With r2SCAN meta-GGA, we obtain for LiSbS₂ [Fd3̄m] a maximum eigenvalue of the hole effective-mass tensor of 1.18 m_e, a hole DOS mass of 7.21 m_e, a splitting between the top two valence bands at the VBM of 0.59 eV, a smallest separation ΔE_min to the next band for near-edge hole states of 0.04 eV and a heaviest directional mass among electrons and holes of 1.18 m_e.
With isotropic Eliashberg theory in PBEsol, we obtain for Pd₆SiAs₂ [P6̄2m] an isotropic Migdal–Eliashberg critical temperature of 0.5 K.